1. Mg3Cr2Al18 (Fd-3m): r2SCAN heat of formation -0.09 eV per atom
2. Y₆Ge₂C (No. 14): r2SCAN heat of formation -0.68 eV per atom
3. Fr₂NiF₄ (No. 139): r²SCAN+U heat of formation -2.65 eV per atom
4. K₅AlGe₈ (No. 166): r2SCAN heat of formation -0.21 eV per atom
5. C₁₅H₁₀N₄O₂ (No. 2): r²SCAN+rVV10 heat of formation -0.09 eV per atom
6. GdYZn2As2O2 (P4mm): r2SCAN heat of formation -2.02 eV per atom
7. CoIrPd (Pmmn): r2SCAN heat of formation 0.07 eV per atom
8. Ba₂Au₂Sb (No. 12): r²SCAN+rVV10 heat of formation -0.89 eV per atom
9. Ni₁₅PtZn₄ (No. 123): r2SCAN heat of formation -0.10 eV per atom
10. Cr₄GeAsN₂ (No. 187): r2SCAN heat of formation -0.39 eV per atom
11. Li₂EuSiS₄ (No. 121): r2SCAN heat of formation -1.56 eV per atom
12. Hf₂Pt₂AlBi (No. 122): r2SCAN heat of formation -0.97 eV per atom
13. Hf2CuGe (P21/m): r2SCAN heat of formation -0.51 eV per atom
14. RaYbCuS₃ (No. 63): r2SCAN heat of formation -1.81 eV per atom
15. Ba2CuMgMn2F14 (P-1): r²SCAN+U heat of formation -3.25 eV per atom
16. C14H18N4O3 (P-1): r²SCAN+rVV10 heat of formation -0.20 eV per atom